compound & case & method & remark & result \\
\hline
amorphous InGaZnO$_4$ generated with a cooling rate of 270 K/ps & O atom (bonded to 3 In; 3.15 Å from the defect) at an O vacancy (charge +2; the missing O was bonded to 1 In, 1 Ga and 1 Zn; nearest metals In at 1.9 Å, Zn at 2.0 Å, Ga at 2.5 Å, Ga at 3.1 Å and Ga at 3.3 Å) & HSE06 on r²SCAN geometries & such values missed their lab check; a learned potential made the glass & electric quadrupole coupling constant C_Q of the O-17 nucleus 3.98 MHz \\
amorphous mixed oxide of indium, gallium and zinc in the atomic proportions 3:1:2 & O atom (bonded to 4 In at 2.17 to 2.33 Å), melt-quench model no. 6, without defects & LAK on r²SCAN geometries & such values missed their lab check; a learned potential made the glass & electric quadrupole coupling constant C_Q of the O-17 nucleus 3.95 MHz \\
amorphous In-Ga mixed oxide with a molar In-to-Ga ratio of 1:2 & O atom (bonded to 1 In and 2 Ga at 1.82 to 2.18 Å), melt-quench model no. 1, without defects & r2SCAN meta-GGA & such values missed their lab check; a learned potential made the glass & electric quadrupole coupling constant C_Q of the O-17 nucleus 4.43 MHz; η$_Q$ 0.59 \\
Ga$_2$O$_3$ with an amorphous structure & O atom (bonded to 3 Ga; 3.83 Å from the defect) at an O vacancy holding one H (charge +1; as H on metal; the missing O was bonded to 3 Ga; nearest metals Ga at 1.7 Å, Ga at 2.0 Å, Ga at 2.0 Å, Ga at 2.9 Å and Ga at 3.1 Å) & HSE06 on r²SCAN geometries & such values missed their lab check; a learned potential made the glass & electric quadrupole coupling constant C_Q of the O-17 nucleus 4.85 MHz \\
amorphous mixed oxide of indium, gallium and zinc in the atomic proportions 4:2:3 & O atom (bonded to 4 Zn; 2.54 Å from the defect) at interstitial H (charge -1; as H on metal; nearest metals In at 1.8 Å, Zn at 2.3 Å, In at 2.8 Å, Zn at 3.0 Å and Zn at 3.1 Å) & LAK on r²SCAN geometries & such values missed their lab check; a learned potential made the glass; usually not the lowest form at this charge & electric quadrupole coupling constant C_Q of the O-17 nucleus -2.63 MHz \\
In$_2$O$_3$ with an amorphous structure & O atom (bonded to 4 In; 3.96 Å from the defect) at interstitial H (charge -1; as a hydroxyl; nearest metals In at 2.6 Å, In at 2.7 Å, In at 2.8 Å, In at 2.9 Å and In at 2.9 Å) & r2SCAN meta-GGA & such values missed their lab check; a learned potential made the glass; it may ionize in a larger cell; metals trap two of the electrons, and in HSE06 such forms are almost never as stable as charge +1; includes a lasting rearrangement of the glass; the sign means little, as η is near 1 & electric quadrupole coupling constant C_Q of the O-17 nucleus 1.48 MHz; η$_Q$ 0.93 \\
amorphous In-Zn oxide (In:Zn = 1:3) & O atom (bonded to 1 In and 3 Zn at 1.98 to 2.27 Å), defect-free, quenched sample 4 & r2SCAN meta-GGA & such values missed their lab check; a learned potential made the glass & electric quadrupole coupling constant C_Q of the O-17 nucleus 2.02 MHz; η$_Q$ 0.68 \\
amorphous In-Zn mixed oxide with a molar In-to-Zn ratio of 1:1 & O atom (bonded to 4 Zn at 1.93 to 2.04 Å), melt-quench model no. 3, without defects & r2SCAN meta-GGA & such values missed their lab check; a learned potential made the glass & electric quadrupole coupling constant C_Q of the O-17 nucleus 2.43 MHz; η$_Q$ 0.27 \\
amorphous mixed oxide of indium, gallium and zinc in the atomic proportions 5:1:3 & O atom (bonded to 2 In and 1 Ga at 1.85 to 2.12 Å), melt-quench model no. 4, without defects & r²SCAN with semicore states & such values missed their lab check; a learned potential made the glass & electric quadrupole coupling constant C_Q of the O-17 nucleus 5.99 MHz \\
amorphous mixed oxide of indium, gallium and zinc in the atomic proportions 1:1:4 & O atom (bonded to 1 Ga and 3 Zn; 2.81 Å from the defect) at an O vacancy holding one H (charge -1; as H on metal; the missing O was bonded to 4 Zn; nearest metals Zn at 1.1 Å, Zn at 1.6 Å, Zn at 2.2 Å, Zn at 3.2 Å and Zn at 3.3 Å) & HSE06 on r²SCAN geometries & such values missed their lab check; a learned potential made the glass; metals trap two of the electrons, and in HSE06 such forms are almost never as stable as charge +1; includes a lasting rearrangement of the glass & electric quadrupole coupling constant C_Q of the O-17 nucleus -1.96 MHz \\
amorphous Ga-Zn mixed oxide with a molar Ga-to-Zn ratio of 1:2 & O atom (bonded to 4 Zn; 3.96 Å from the defect) at interstitial H (charge +1; as a hydroxyl; nearest metals Zn at 2.5 Å, Zn at 2.5 Å, Zn at 2.7 Å, Zn at 2.9 Å and Zn at 3.2 Å) & r2SCAN meta-GGA & such values missed their lab check; a learned potential made the glass; includes a lasting rearrangement of the glass & electric quadrupole coupling constant C_Q of the O-17 nucleus 2.23 MHz; η$_Q$ 0.62 \\
amorphous Ga-Zn mixed oxide with a molar Ga-to-Zn ratio of 2:1 & O atom (bonded to 2 Ga and 1 Zn at 1.85 to 1.87 Å), melt-quench model no. 2, without defects & HSE06 on r²SCAN geometries & such values missed their lab check; a learned potential made the glass & electric quadrupole coupling constant C_Q of the O-17 nucleus 5.06 MHz \\
amorphous In-Ga oxide (In:Ga = 1:1) & O atom (bonded to 1 In and 3 Ga at 1.88 to 2.27 Å), defect-free, quenched sample 2 & HSE06 on r²SCAN geometries & such values missed their lab check; a learned potential made the glass & electric quadrupole coupling constant C_Q of the O-17 nucleus -2.85 MHz \\
amorphous In-Ga-Zn oxide (In:Ga:Zn = 1:1:2) & O atom (bonded to 2 In and 1 Zn; 2.64 Å from the defect) at an O vacancy (charge +2; the missing O was bonded to 2 In and 1 Ga; nearest metals In at 2.2 Å, Ga at 2.5 Å, In at 2.5 Å, Zn at 3.4 Å and In at 3.9 Å) & HSE06 on r²SCAN geometries & such values missed their lab check; a learned potential made the glass; includes a lasting rearrangement of the glass & electric quadrupole coupling constant C_Q of the O-17 nucleus 5.27 MHz \\
amorphous In-Ga mixed oxide with a molar In-to-Ga ratio of 3:1 & O atom (bonded to 3 In and 1 Ga; to 2 In and 1 Ga without the defect; 3.60 Å from the defect) at an O vacancy holding one H (charge -1; as H on metal; the missing O was bonded to 4 In; nearest metals Ga at 1.6 Å, In at 2.2 Å, In at 2.3 Å, In at 2.6 Å and In at 3.7 Å) & LAK on r²SCAN geometries & such values missed their lab check; a learned potential made the glass; it may ionize in a larger cell; metals trap two of the electrons, and in HSE06 such forms are almost never as stable as charge +1 & electric quadrupole coupling constant C_Q of the O-17 nucleus -2.08 MHz \\
amorphous mixed oxide of indium, gallium and zinc in the atomic proportions 4:1:1 & O atom (neighbours Ga at 1.80 Å (which has 4 O), Ga at 1.92 Å (5 O), In at 2.11 Å (5 O); 3.92 Å from the defect) at interstitial H (charge -1; as H on metal; nearest metals In at 1.8 Å, Zn at 2.1 Å, In at 2.6 Å, Zn at 2.8 Å and In at 3.0 Å) & r2SCAN meta-GGA & such values missed their lab check; a learned potential made the glass; usually not the lowest form at this charge; the sign means little, as η is near 1 & electric quadrupole coupling constant C_Q of the O-17 nucleus 4.83 MHz; η$_Q$ 0.93 \\
amorphous In-Ga-Zn oxide (In:Ga:Zn = 1:2:1) & O atom (bonded to 2 Ga and 1 Zn; 2.52 Å from the defect) at interstitial H (charge -1; as H on metal; nearest metals Ga at 1.6 Å, Zn at 2.1 Å, Ga at 2.7 Å, Ga at 3.1 Å and Ga at 3.2 Å) & r2SCAN meta-GGA & such values missed their lab check; a learned potential made the glass; usually not the lowest form at this charge; includes a lasting rearrangement of the glass & electric quadrupole coupling constant C_Q of the O-17 nucleus 5.10 MHz; η$_Q$ 0.46 \\
amorphous mixed oxide of indium, gallium and zinc in the atomic proportions 2:2:1 & O atom (bonded to 1 In and 2 Ga; to 1 In and 3 Ga without the defect; 3.03 Å from the defect) at interstitial H (charge -1; as a hydroxyl; nearest metals In at 2.6 Å, Ga at 2.7 Å, In at 2.8 Å, In at 2.9 Å and In at 2.9 Å) & LAK on r²SCAN geometries & such values missed their lab check; a learned potential made the glass; the structure isn't a minimum in HSE06; metals trap two of the electrons, and in HSE06 such forms are almost never as stable as charge +1; includes a lasting rearrangement of the glass & electric quadrupole coupling constant C_Q of the O-17 nucleus 3.57 MHz \\
amorphous mixed oxide of indium, gallium and zinc in the atomic proportions 2:1:1 & O atom (bonded to 2 In and 1 Zn; 2.77 Å from the defect) at an O vacancy holding one H (charge +1; as H on metal; the missing O was bonded to 2 In and 1 Ga; nearest metals In at 2.1 Å, In at 2.4 Å, Zn at 2.6 Å, Ga at 2.7 Å and Zn at 3.1 Å) & r2SCAN meta-GGA & such values missed their lab check; a learned potential made the glass & electric quadrupole coupling constant C_Q of the O-17 nucleus 4.81 MHz; η$_Q$ 0.46 \\
amorphous In-Zn mixed oxide with a molar In-to-Zn ratio of 1:5 & O atom (bonded to 2 In and 2 Zn; 3.19 Å from the defect) at an O vacancy (charge 0; the missing O was bonded to 3 In and 2 Zn; nearest metals In at 1.5 Å, Zn at 2.2 Å, Zn at 2.3 Å, In at 2.6 Å and In at 2.6 Å) & LAK on r²SCAN geometries & such values missed their lab check; a learned potential made the glass & electric quadrupole coupling constant C_Q of the O-17 nucleus -2.29 MHz \\
amorphous Ga-Zn mixed oxide with a molar Ga-to-Zn ratio of 1:5 & O atom (bonded to 4 Zn; 3.60 Å from the defect) at an O vacancy holding one H (charge +1; as H on metal; the missing O was bonded to 1 Ga and 2 Zn; nearest metals Ga at 1.9 Å, Zn at 2.0 Å, Zn at 2.6 Å, Zn at 2.8 Å and Zn at 2.9 Å) & HSE06 on r²SCAN geometries & such values missed their lab check; a learned potential made the glass; includes a lasting rearrangement of the glass; the sign means little, as η is near 1 & electric quadrupole coupling constant C_Q of the O-17 nucleus 2.03 MHz \\
amorphous In-Ga-Zn oxide (In:Ga:Zn = 1:3:6) & O atom (bonded to 1 Ga and 2 Zn; 2.87 Å from the defect) at an O vacancy holding one H (charge -1; as H on metal; the missing O was bonded to 1 In and 2 Zn; nearest metals Zn at 1.8 Å, In at 2.1 Å, Zn at 2.8 Å, Zn at 2.8 Å and Zn at 3.0 Å) & LAK on r²SCAN geometries & such values missed their lab check; a learned potential made the glass; it may ionize in a larger cell; metals trap two of the electrons, and in HSE06 such forms are almost never as stable as charge +1 & electric quadrupole coupling constant C_Q of the O-17 nucleus 5.00 MHz \\
amorphous In-Ga-Zn oxide (In:Ga:Zn = 1:3:2) & O atom (bonded to 1 In, 1 Ga and 1 Zn at 1.82 to 2.16 Å), defect-free, quenched sample 3 & r2SCAN meta-GGA & such values missed their lab check; a learned potential made the glass & electric quadrupole coupling constant C_Q of the O-17 nucleus 4.84 MHz; η$_Q$ 0.51 \\
amorphous mixed oxide of indium, gallium and zinc in the atomic proportions 2:1:3 & O atom (neighbours Ga at 1.90 Å (which has 5 O), In at 2.06 Å (4 O), In at 2.18 Å (6 O); 2.57 Å from the defect) at interstitial H (charge -1; as H on metal; nearest metals Zn at 1.7 Å, In at 2.0 Å, Zn at 3.0 Å, In at 3.0 Å and Zn at 3.5 Å) & r2SCAN meta-GGA & such values missed their lab check; a learned potential made the glass; usually not the lowest form at this charge & electric quadrupole coupling constant C_Q of the O-17 nucleus 4.80 MHz; η$_Q$ 0.64 \\
amorphous In-Ga mixed oxide with a molar In-to-Ga ratio of 1:5 & O atom (bonded to 2 In and 1 Ga; 3.69 Å from the defect) at an O vacancy (charge +2; the missing O was bonded to 1 In and 3 Ga; nearest metals In at 2.0 Å, Ga at 2.2 Å, Ga at 2.4 Å, Ga at 2.8 Å and Ga at 3.3 Å) & HSE06 on r²SCAN geometries & such values missed their lab check; a learned potential made the glass; includes a lasting rearrangement of the glass & electric quadrupole coupling constant C_Q of the O-17 nucleus 4.26 MHz \\